Calculated properties

MACE-MPA-0 (machine-learned potential) predicts that NbTa7 [P4/mmm, tetragonal] has a lowest optical phonon at the zone centre (negative if imaginary) of 79.93 cm⁻¹.
PET-OMAD-S (machine-learned potential) predicts that Cu3Bi [I4/mmm, tetragonal] has a lowest optical phonon at the zone centre (negative if imaginary) of 43.14 cm⁻¹.
MEAM (force field) predicts that MnCo7 [Im-3m] has a lowest optical phonon at the zone centre (negative if imaginary) of 49.57 cm⁻¹.
DFT (PBEsol) gives Ga4Al2PSb5 [P3m1, trigonal] a lowest optical phonon at the zone centre (negative if imaginary) of 29.64 cm⁻¹.
SevenNet-0+D3(BJ) (machine-learned potential) gives Sr3VN3 [Cmcm] a lowest optical phonon at the zone centre (negative if imaginary) of 29.29 cm⁻¹.
PET-MAD-S 1.6 (machine-learned potential) gives Sr2HfZrSb4 [P2/m, monoclinic] a lowest optical phonon at the zone centre (negative if imaginary) of 21.85 cm⁻¹.
PET-OMat-S (machine-learned potential) gives Ta2Mn [I4/mmm] a lowest optical phonon at the zone centre (negative if imaginary) of 145.4 cm⁻¹.
r2SCAN+D3(BJ) predicts that C3H12GaN [R3m] (at 8 GPa) has a lowest optical phonon at the zone centre (negative if imaginary) of -258.3 cm⁻¹.